First-principles data

Q: What does PET-OMat-S (machine-learned potential) give for Sn₂BiScSe₂S₃ (Cm) (under biaxial strain of +3.6% in the (001) plane)?
A: The energy relative to the unstrained cell is 17.72 meV/atom and the mean in-plane stress, positive in tension is 2.666 GPa.

Q: What does PET-MAD-S 1.6 (machine-learned potential) give for MnP-type ZrTe ([010], [001] shear strain component = +1.5%)?
A: The energy relative to the unstrained cell is 0.687 meV/atom and the shear stress is 0.570 GPa.

Q: What does PET-OMAD-S (machine-learned potential) give for Hf₂InP (P6₃/mmc) (under biaxial strain of +1.5% in the (0001) plane)?
A: The energy relative to the unstrained cell is 4.010 meV/atom and the mean in-plane stress, positive in tension is 2.031 GPa.

Task: estimate the EAM (force field) result for FeCo4Pt (P6/mmm) (+3% shear strain between [0001] and [11-20]).
Answer: energy relative to the unstrained cell 1.055 meV/atom and shear stress 0.972 GPa

Task: estimate the LDA result for γ′-TiCo₃ (under biaxial strain of +1.5% in the (110) plane) (remark: doubtful).
Answer: energy relative to the unstrained cell 7.407 meV/atom and mean in-plane stress, positive in tension 7.282 GPa

Task: estimate the PBEsol result for HfO2 (Pbcn) (+1.5% uniaxial strain along [001], other dimensions held) (remark: doubtful: two programs disagree under PBEsol).
Answer: energy relative to the unstrained cell 2.284 meV/atom

Task: estimate the PET-OMat-S (machine-learned potential) result for V₃Mo₂Cr₄ (P3̄m1) ([11̄00], [112̄0] shear strain component = +1.5%).
Answer: energy relative to the unstrained cell 0.689 meV/atom and shear stress 1.136 GPa

Q: What does r2SCAN+D3(BJ) give for ZrPtS4 (P2/m) (+1% uniaxial strain along [001])?
A: The energy relative to the unstrained cell is 0.576 meV/atom and the uniaxial stress, positive in tension is 0.895 GPa.

Q: What does PBEsol give for Ta₄CrW₃N₄ (I4mm) (under biaxial strain of -1.5% in the (001) plane) (remark: doubtful)?
A: The energy relative to the unstrained cell is 12.57 meV/atom.

Task: estimate the PBEsol result for Si5Ge4Sn (Imm2) (+1.2% uniaxial strain along [001]).
Answer: energy relative to the unstrained cell 0.933 meV/atom and uniaxial stress, positive in tension 1.180 GPa

Q: What does PBEsol give for chalcopyrite CuGaTe₂ (I4̄2d) (+3% strain along [100], no Poisson relaxation)?
A: The energy relative to the unstrained cell is 5.623 meV/atom and the uniaxial stress, positive in tension is 2.266 GPa.

Task: estimate the PET-OMAD-S (machine-learned potential) result for Cr3Si-type Mo₃Si (under biaxial strain of -1.5% in the (001) plane).
Answer: energy relative to the unstrained cell 11.43 meV/atom and mean in-plane stress, positive in tension -8.717 GPa